Crystal, Symmetry, Functional, Electron-phonon coupling parameter λel-ph
AlTiMo3N6, P6322, linear response in PBEsol, 0.70
LaCoC, "P4₂/mmc, no. 131", linear response in PBEsol, 0.30
LaYFe2Rh2GeSi3, P4mm, linear response in PBEsol, 0.21
Ti₂MoC₃, "Pnma, no. 62", linear response in PBEsol, 1.01